DFT results

| Formula | Symmetry | Method | Enthalpy of formation [eV atom⁻¹] |
|---|---|---|---|
| Cr2 O9 Se3 | P63/m, No. 176 | PBE+U | -1.64 |